Calculated properties

- PdAl$_2$ in Fm$\bar{3}$m: r2SCAN lattice parameter a 5.903 Å, density 5.180 g/cm3, ⟨d$_{NN}$⟩ 2.556 Å, minimum distance between any two atoms 2.556 Å
- orthorhombic zinc silicon nitride, In atom occupying a Si lattice site, 1 of 8 replaced: r2SCAN+rVV10 computed widest band gap in the vicinity of the Fermi level 3.112 eV, computed HOMO-LUMO energy gap ΔE$_{HL}$ 0.000 eV
- Pu$_2$Ni$_2$In in P4/mbm, (100) surface, 3.5 Å thick layer: HSE06 (remark: not the ground state) computed electronic band gap 0.00 eV
- CsH2N in P21/m, (010) surface, 10.4 Å film: LDA VBM depth below vacuum 2.94 eV
- MgV$_2$O$_4$ in I4$_1$/amd, Zn atom occupying a vanadium lattice site, 1 of 8 replaced: v2-sregTM density of states within about 0.4 eV of the Fermi energy 0.435 states/eV per atom, spin polarization ratio near the Fermi energy 7.52 %, total magnetization of the cell 1.301 μ_B, highest spin magnetic moment among all atomic sites 1.691 μ_B
- Co$_2$Pt$_7$ in Fmmm: PBEsol net magnetic moment μ 0.68 Bohr magnetons per atom
- BeZn$_3$Te$_2$S$_2$ in Cmm2: PET-MAD-S 1.6 (machine-learned potential) G$_{VRH}$ 32.57 GPa, Hill Young's modulus E$_H$ 83.13 GPa, highest zone-center phonon frequency of the computed cell 449.3 cm-1, mixing enthalpy with respect to P$\bar{4}$3m BeZn$_3$Te$_4$ and P$\bar{4}$3m BeZn$_3$S$_4$ 76.01 meV per atom, ν$_H$ 0.276, polycrystalline longitudinal elastic wave velocity v$_l$ 4.653 km s⁻¹
- ScZn$_2$ in P6$_3$/mmc: vdW-DF3-opt2 density of states within about 0.4 eV of the Fermi energy 0.879 states/eV per atom
- NbVW2Ti4C8 in C2/m: MACE-MPA-0 (machine-learned potential) heat of formation -0.60 eV/atom
- Ga$_5$N$_2$As$_2$Sb in R3m, Ge atom occupying an As lattice site (site 1 of 2), 1 of 8 replaced: r2SCAN substitution energy E$_{sub}$ 1.08 eV
- Fe3Pt in I4/mmm: MEAM (force field) minimum optical phonon frequency ω$_{min}$ at the Γ point (imaginary modes negative) 94.97 cm-1
- Ca4Cu8SiGeAs6 in I-42m: MACE-MPA-0 (machine-learned potential) heat of formation -0.48 eV/atom
- Cd$_6$ZnSe$_3$Te$_4$ in P1, neutral Se-on-Te antisite (site 2 of 4), supercell of 28 atoms: HSE06 computed widest band gap in the vicinity of the Fermi level 1.338 eV, computed HOMO-LUMO energy gap ΔE$_{HL}$ 1.338 eV
- CdGa$_4$Sb$_4$S in R3m, (11$\bar{2}$0) surface, 4.3 Å thick layer: r2SCAN γ$_{surf}$ 0.42 J/m^2
- HfZrAl in P6$_3$/mmc: HSE06 c$_{33}$ 202.7 GPa, c$_{44}$ 72.25 GPa, highest zone-center phonon frequency of the computed cell 301.8 cm-1, mixing enthalpy with respect to P63/mmc Zr$_2$Al and P63/mmc Hf$_2$Al 9.452 meV per atom, ν$_H$ 0.264, polycrystalline longitudinal elastic wave velocity v$_l$ 4.929 km s⁻¹
- AsTe$_2$ in P$\bar{3}$m1: HSE06 density of states within about 0.2 eV of the Fermi energy 0.595 states/eV per atom